When an As dangling bond (backed by three Ga) near the interface of HfO2 on GaAs(110) (1.2 Å into the GaAs from interface 2, the lower (110) face of GaAs against HfO2, total charge 0, reaction: As• + H2O → As-OH + H) is calculated with HISS (remark: one path at one site in one model; the released atom ends up bonded, not free; an end point may not be fully relaxed; the end is hardly a minimum; the path dips below its start; not checked against measurements), the reaction energy (negative = exothermic) is 2.25 eV. When a Ga dangling bond (backed by three N) near the interface of SiO2 on the polar faces of Al0.25Ga0.75N (0.6 Å into the Al0.25Ga0.75N from interface 1, the metal face, (0001), of Al0.25Ga0.75N against SiO2, total charge 0, reaction: among the atoms of Ga• + HCl, a step that breaks Ga-Cl, Ga-H, Ga-O and Cl-H and forms Al-Cl and O-H) is calculated with HISS (remark: one path at one site in one model; not checked against measurements), the reaction energy (negative = exothermic) is -0.99 eV. We ran HSE06 on a Si dangling bond back-bonded to three Si atoms near the HfO2/Si(001) interface (0.7 Å into the Si from interface 2, the lower (001) face of Si against HfO2, total charge 0, reaction: Si-H + H2O → Si-OH + H2) (remark: one path at one site in one model; an end point may not be fully relaxed; the path dips below its end; not checked against measurements) and found that its reaction energy (negative = exothermic) is -0.74 eV. When an O vacancy near the interface of HfO2/SiO2 on the Si(110) substrate (0.5 Å into the amorphous SiO2 from interface 1, the upper (110) face of Si against SiO2, total charge 0, reaction: Si-Si + H2O → Si-OH + H-Si) is calculated with RPBE (remark: one path at one site in one model; not checked against measurements), the reaction energy (negative = exothermic) is -0.42 eV.